First-principles data

## orthorhombic Ta₇Ag₈TeF₄₈ [Amm2, #38]
HSE06 results
theoretical band gap Eg: 1.47 eV

## monoclinic NbNaTe₂ [P2₁/m, #11]
HSE06 results
theoretical band gap Eg: 0.00 eV

## orthorhombic Bi₂GeO₅ [Cmc2₁, #36]
HSE06 results
theoretical band gap Eg: 3.76 eV
measured: Bi2GeO5 (orthorhombic, Cmc21): optical gap 3.35 eV (powder, nanostructure, from absorption edge near 370 nm, nanosheet microflowers, UV-vis diffuse reflectance)

## tetragonal GdLiSiO₄ [P4₁22, #91]
HSE06 results
theoretical band gap Eg: 4.91 eV

## hexagonal CuYLaPO₂ [P6₃mc, #186]
HSE06 results
theoretical band gap Eg: 1.08 eV

## monoclinic TaRbTeO₆ [P2/c, #13]
HSE06 results
theoretical band gap Eg: 4.06 eV

## tetragonal aluminium thiophosphate (AlPS₄) [P4̄2c, #112]
HSE06 results
theoretical band gap Eg: 3.73 eV

## trigonal Zr₅Y₃CsN₉ [P3m1, #156]
r²SCAN results
theoretical band gap Eg: 0.00 eV